Computed values

With LAK with a full core hole on r²SCAN geometries, we obtain for an O atom (neighbours Ga at 1.83 Å (which has 4 O), Zn at 1.97 Å (4 O), In at 2.08 Å (4 O)) in amorphous In-Ga-Zn-O (In:Ga:Zn = 1:3:2) (defect-free, quenched sample 7, 1 eV broadening, energy scale calibrated to ZnO's measured peak) (remark: not checked against measurements; a learned potential made the glass) an O K-edge absorption intensity at the top of peak 1 of 3 (as a cross section) of 0.82 Mb, a maximum cross-section σ$_{max}$ of O K-edge absorption peak 2 of 3 of 1.15 Mb and an O K-edge XANES intensity at the top of peak 3 of 3 (as a cross section) of 0.38 Mb. With HSE06 hybrid DFT, we obtain for a V_O complex with 2 N replacing 2 neighboring O, near the a-HfO$_{2}$/a-In$_{2}$O$_{3}$ interface (1.0 Å into the amorphous HfO2 from interface 1) (remark: one site in one model; the defect moves or rebonds away from this site) an integrated spin density in charge state +1 of 1 μ_B and a Hirshfeld spin population of the most spin-polarized atom, N, charge state +1 of 0.71 μ_B. With r²SCAN on r²SCAN+rVV10 geometries, we obtain for a surface Ti atom (bonded to 7 Si, and to O and C of the adsorbate; level with the adsorbate-free surface's top heavy atom) beside reacted Mo(CO)6 (split into C6MoO5 (on Si and Ti) and O (on Si and Ti)) on clean C54 TiSi$_{2}$(001) surface (coverage 0.64 per nm²) (remark: the thin slab distorts; the surface is metastable, as it has a lower form; other products may be lower) a net Bader charge of the titanium atom in the ground state of 1.33 e and a q$_{Bader}$(Ti) with the core hole (hole charge included) of 0.93 e. With r2SCAN meta-GGA, we obtain for interstitial Nb in NiSi [Pnma] (remark: not checked against measurements; it pushes an atom of Ni off its site) a solution energy of Nb relative to bulk Nb of 2.48 eV. Calculations on the band of the C-H stretch of CH bonded to two C and Hf (8 modes per cell) at the reacting site after the step O-H* + Hf(MeCp)2Me(OMe) → O-Hf(MeCp)2Me* + MeOH on (101) surface of α-cristobalite SiO$_{2}$ with 4.9 Q³ silanols/nm² (1.6 nm² cell) with DFT (PBEsol) (remark: the product may have lower forms) yield a ⟨d⟩ of the stretching bonds of 1.091 angstrom. With LAK on r²SCAN geometries, we obtain for an O atom (neighbours Ga at 1.84 Å (which has 3 O), Ga at 1.88 Å (4 O), Ga at 1.93 Å (5 O); 2.86 Å from the defect) at an O vacancy holding one H (charge 0; as H on metal; the missing O was bonded to 2 Ga and 1 Zn; nearest metals Ga at 1.8 Å, Zn at 2.0 Å, Ga at 2.4 Å, Ga at 2.6 Å and Zn at 3.2 Å) in gallium zinc oxide (amorphous, 2 Ga per 1 Zn) (remark: a learned potential made the glass; it may ionize in a larger cell; this form is never the stable one in HSE06) a s-like net spin within the atom's PAW radius of 0.005 electrons and a p spin population ρ$_{p}$ inside the atom's PAW sphere of 0.047 electrons. With PBEsol on HSE06 geometries, we obtain for the N-Fe pair (N$_{\mathrm{i}}$–Fe$_{\mathrm{Ga}}$) in wurtzite GaN (charge -1, spin 3/2, about Cs symmetry, nucleus: Ga with 4 N at 1.91 to 1.98 Å, 3.24 Å from the atom with the most spin, mean of 2 alike) a C$_{Q}$(⁶⁹Ga) of -12.1 MHz and a ∫(ρ↑ − ρ↓) dV over the atom's Voronoi cell of 0.007 electrons. With r²SCAN+rVV10, we obtain for NaCl-type SrO with 4 Be substituted for Sr per 16 formula units (one quasi-random cell, stress-free, space group P1, pseudocubic axes a ≤ b ≤ c) (remark: not checked against measurements; includes local shifts around the defects) an average polar shift of Sr in the a direction of 0.029 angstrom, a site-averaged Sr polar displacement δ$_{b}$ of 0.080 angstrom, a mean polar off-centring of strontium along the c axis of 0.044 angstrom and a polarization P from ionic displacements and formal charges of 15.1 μC cm⁻². With PBEsol on rescaled r²SCAN geometries, we obtain for decohesion at a (001) layer of silicon atoms substituting for molybdenum in MoSi$_{2}$ [I4/mmm, #139] (C11b structure, 2.44 Si per nm² or 1 per 4 primitive cells of the plane, neutral cell, cut between atomic planes 1.33 Å apart, with Si outermost on both sides) (remark: not checked against measurements) a change in work of separation per Si solute atom vs. the undoped crystal, without surface relaxation of -2.40 eV, a rigid-block cohesive strength estimated at the separation of maximum traction in r2SCAN of 29.0 GPa and a relative change in peak traction compared with the pure crystal, estimated at the r2SCAN peak opening of -19.0 %. Calculations on interstitial Cr in rhombohedral Bi2Se3 [R-3m] (in the growth that favours it most, with chemical potentials relative to the elements of -1.02 eV for Cr) with r²SCAN+rVV10 with HSE06 band edges (remark: a lower state may be missing; not checked against measurements) yield a defect formation energy at the valence band maximum (q = +4) of 0.22 eV, a defect formation energy at the valence band maximum (q = +3) of -0.58 eV, a defect formation energy at the valence band maximum (q = +2) of -0.20 eV, a defect formation energy at the valence band maximum (q = +1) of 0.56 eV and a formation energy ΔE$_{f}$ with the Fermi level at the center of the bandgap of 0.61 eV. With HSE06 hybrid DFT, we obtain for an As vacancy near the HfO$_{2}$/In-terminated InAs(001) interface (8.1 Å into the InAs from interface 1, the upper cation-terminated (001) face of InAs against HfO2, at a site bonded to 4 In) (remark: one site in one model) an integrated spin density in charge state -2 of 1 μ_B, a minimum In–In distance across the vacancy (q = -2) of 3.07 angstrom and a Hirshfeld spin population of the most spin-polarized atom, In, charge state -2 of 0.14 μ_B. Calculations on a vacancy on the Sn sublattice (V$_{\mathrm{Sn}}$) in rutile SnO$_{2}$ [P4$_{2}$/mnm, #136] (net spin 2 μB at charge -2 and 1 μB at charge -3) with DD-r²SCAN (remark: one charge is never the lowest (negative U)) yield a ΔQ (-2/-3) of 3.04 amu^½ Å and a maximum atomic displacement between charge states -2 and -3 of 0.19 angstrom.